Simulation summary

| Formula | Space group | Theory | Atomic volume [A^3/atom] |
|---|---|---|---|
| Y$_2$TaPdS$_6$ | P2$_1$/c | r2SCAN+rVV10 | 19.6 |
| Ti$_2$Nb$_3$C | C2 | r2SCAN | 15.6 |